initially clean a-HfO₂ carrying 0.8 HBr per square nanometre, recoil ejection of Br from the surface, kick along the outward normal to the Br atom, which has 1 Br-Hf bond to the surface and is outermost, 1.19 nm² cell at 0 K | r2SCAN (remark: a learned potential made the glass) | interatomic distance in the Br–Hf bond to the surface before momentum transfer 2.55 Å | QTAIM charge of the kicked Br atom prior to the kick -0.64 e | average Bader charge on the bonded Hf neighbours prior to recoil 2.56 e